First-principles data

gaseous AlHBr2, name: dibromohydridoaluminium
functional: ωB97X-D3(BJ)
E_ZPE: 0.254 eV

gaseous ZrCl4(NMe3), name: tetrachloro(trimethylamine)zirconium
functional: ωB97X-D3(BJ)
E_ZPE: 3.535 eV

gaseous SnF4(NMe3), name: tetrafluoro(trimethylamine)tin
functional: ωB97X-D3(BJ)
E_ZPE: 3.631 eV

gaseous RuBr2⁺, quartet, cation of: ruthenium dibromide
functional: ωB97X-D3(BJ)
remark: a ground state's spin is unsure
E_ZPE: 0.048 eV

gaseous chd⁺, doublet, cation of: 1,3-cyclohexadiene
functional: ωB97X-D3(BJ)
E_ZPE: 3.333 eV

gaseous AlMe(NH2)⁻, singlet, anion of: amido(methyl)aluminium
functional: ωB97X-D3(BJ)
E_ZPE: 1.599 eV
lowest harmonic vibrational wavenumber: 43 cm-1
harmonic wavenumber of the highest-frequency mode: 3657 cm-1

gaseous Zr(OMe)2, name: dimethoxozirconium
functional: ωB97X-D3(BJ)
remark: a ground state's spin is unsure
E_ZPE: 2.261 eV

gaseous RhCp(CO)(NMe3)⁺, doublet, cation of: carbonyl(cyclopentadienyl)(trimethylamine)rhodium
functional: ωB97X-D3(BJ)
E_ZPE: 5.945 eV

gaseous SnHI3⁻, doublet, anion of: hydridotriiodotin
functional: ωB97X-D3(BJ)
E_ZPE: 0.219 eV
lowest harmonic vibrational wavenumber: 16 cm-1
harmonic wavenumber of the highest-frequency mode: 1831 cm-1

gaseous InO2⁻, singlet, anion of: indium dioxide
functional: ωB97X-D3(BJ)
E_ZPE: 0.117 eV

gaseous [CuBr]2, name: copper monobromide dimer
functional: ωB97X-D3(BJ)
E_ZPE: 0.065 eV

gaseous HfOCl2, name: dichlorooxohafnium
functional: ωB97X-D3(BJ)
E_ZPE: 0.128 eV

gaseous InF2Cl⁻, doublet, anion of: chlorodifluoroindium
functional: ωB97X-D3(BJ)
E_ZPE: 0.102 eV

gaseous GeCl2(NCMe)⁻, doublet, in loosely held pieces, anion of: (acetonitrile)dichlorogermanium
functional: ωB97X-D3(BJ)
E_ZPE: 1.307 eV

gaseous SnCl3⁻, singlet, anion of: tin trichloride
functional: ωB97X-D3(BJ)
E_ZPE: 0.074 eV

gaseous GeF3(NH2)⁻, doublet, anion of: aminotrifluorogermane
functional: ωB97X-D3(BJ)
E_ZPE: 0.859 eV
lowest harmonic vibrational wavenumber: 143 cm-1
harmonic wavenumber of the highest-frequency mode: 3651 cm-1